Simulation summary

Crystal  Symmetry  System  Method  Remark  Magnetic moment [Bohr magnetons per atom]
Co1 Pt8  I4/mmm  -  PBEsol+SOC  -  0.42
(100) Co2 Ga5 Hf1 surface  I4/mmm  7.8 Å thick layer  r2SCAN meta-GGA  -  0.20
CrNiN2  I-42d  (110) surface, 6.1 Å film  r2SCAN meta-GGA  doubtful  0.01
Co1 Fe10 Pd1  C2/m  -  PBEsol+SOC  -  2.32
Co2 Ni2 Pd1  -  slab cut parallel to the (10-11) plane, thickness t ≈ 9 Å (ordered-cell indices), Pt substitution at the outermost Pd sites  AM05  -  1.01
Cd1 Cl6 V2  C2/m  -  r²SCAN+rVV10  not the ground state  0.67
LaNi9In2  P4/mbm  (100) surface, 12.3 Å film  r²SCAN+rVV10  -  0.32
(001) Co5 Ir2 surface  C2/m  5.6 Å thick layer  r2SCAN meta-GGA  doubtful: two programs disagree under PBEsol  1.74